Y₃Ru₂In [P4/mmm]
functional: DFT-HSE06
volume: 21.8 Å³ per atom

Na₂TlPSe₄ [I4̄2m], at the lattice parameters of Na₂TlPS₄
functional: DFT-HSE06
mean nearest-neighbour (NN) spacing: 2.465 Å
d_avg (Se site to first-shell neighbours): 2.182 Å

Ni₃Pd₃InSn [Pm]
functional: DFT-r2SCAN
density of states within about 0.2 eV of the Fermi energy: 0.747 states/eV per atom

B₄N₂PSb [Cm], -2% (100) biaxial strain
functional: GFN1-xTB (tight binding)
volume: 10.5 Å³ per atom

Sr₅Ag [P4/mmm], biaxially strained by +2% in the (100) plane, cell otherwise fixed
functional: HISS
computed band-gap energy: 0.00 eV

Cu2ZnGeSe4 [Pmn21], -0.8% biaxial strain in the (100) plane
functional: DFT-HSE06
computed band-gap energy: 1.01 eV
observed: unstrained Cu2ZnGeSe4 (phase not stated): band gap = 1.6 eV (direct)

HfCuSi [P6₃/mmc]
functional: DFT-r2SCAN
density: 9.806 g/cm3
mean nearest-neighbour (NN) spacing: 2.478 Å
unit cell dimension a: 3.978 Å
lattice parameter c: 6.674 Å
mean Si-site bond distance (CN = 3): 2.297 Å

ordered Si₀.₅Sn₀.₅ [I4̄], +1.6% (001) biaxial strain
functional: DFT-HSE06
volume: 27.2 Å³ per atom

LiBa₂Fe₂N₃ [C2/c]
functional: MACE-MPA-0 (machine-learned potential)
volume: 17.1 Å³ per atom

Ti₆MgS₂ [P6̄2m]
functional: DFT-r2SCAN
density: 4.437 g/cm3
mean nearest-neighbour (NN) spacing: 2.562 Å
unit cell dimension a: 6.755 Å
lattice parameter c: 3.557 Å
mean Mg-site bond distance (CN = 6): 2.553 Å

Hf₄Ru₃Zn [P4/mmm], at a pressure of 4 GPa
functional: DFT (LDA)
density of states within about 0.2 eV of the Fermi energy: 0.279 states/eV per atom

In₂Al₄N₃As₃ [Cm]
functional: PET-OMAD-S (machine-learned potential)
G_Hill: 32.62 GPa
Young's modulus E in the Hill approximation: 87.78 GPa
νH: 0.346
polycrystalline P-wave velocity: 5.364 km/s
isotropic aggregate VS: 2.606 km/s
Debye temperature ΘD from the average sound velocity: 336.3 K

Zn4AlGaO7 [P63/mmc]
functional: DFT-r2SCAN
electron band mass: 0.25 m₀

Ga₃AlN₃P [R3m], Cm-type order, 50% pairs of dissimilar atoms
functional: DFT-PBEsol
E − E(R3m ordering): 0.001 meV per atom

Nb₂MoAl [P4₂/mmc]
functional: DFT-PBEsol
formation energy from the elements: -0.12 eV atom⁻¹

CoAl [R-3m]
functional: DFT-PBEsol
volume: 11.9 Å³ per atom